Simulation summary

Sm<sub>2</sub>Rh<sub>6</sub>BC (Fm-3m); HISS; density of states within about 0.2 eV of the Fermi level: 1.460 states/eV per atom; spin polarisation near the Fermi level: 95.90 %; largest spin moment on one atom: 5.245 μB
Ta8Hg (I4/mmm); HSE06; volume: 18.3 Å³ per atom